Simulation summary

According to r2SCAN meta-GGA, V6Mn5Ru in Immm has an energy of formation of -0.25 eV per atom.